- reaction Mo(cyclo[CCHCHCHCH])(Cp)* → Mo(Cp)* + cyclo[CCHCHCHCH]* on Mo(321): rev-vdW-DF2 Mo-C distance in the transition state (breaking bond) 2.98 Å, magnitude of the transition state's imaginary frequency (rigid slab) 87 cm-1, net Bader charge on the adsorbate in the transition state -0.93 e, zero-point correction to the forward barrier 0.01 eV
- reaction Mo(C6H6)* → Mo* + C6H6* on Mo/N-terminated β-Mo2N(001): rev-vdW-DF2 (remark: DFT didn't follow the whole path) Mo-C distance in the transition state (breaking bond) 2.83 Å, magnitude of the transition state's imaginary frequency (rigid slab) 56 cm-1, net Bader charge on the adsorbate in the transition state -0.71 e, zero-point correction to the forward barrier -0.08 eV
- Mo(CO)5* → Mo(CO)4* + CO* on Si-terminated Mo3Si(110): rev-vdW-DF2 (remark: the saddle is mainly another motion than the bond's breaking) Mo-C distance in the transition state (breaking bond) 2.94 Å, magnitude of the transition state's imaginary frequency (rigid slab) 42 cm-1, net Bader charge on the adsorbate in the transition state -0.85 e, zero-point correction to the forward barrier 0.02 eV